1. theta-Al₂O₃, complex of Al-site Hf and Al-site Si, charge +1, spin 1/2, on the Al site with 4 O at a mean 1.77 Å and the Al site with 6 O at a mean 1.93 Å, about Cs symmetry, nucleus: Al with 6 O at 1.84 to 2.01 Å, 4.38 Å from the atom with the most spin: HSE06 (remark: this charge is never the stable one; the sign means little, as η is near 1) quadrupole coupling eQVzz/h of ²⁷Al -4.60 MHz, field-gradient asymmetry η 0.98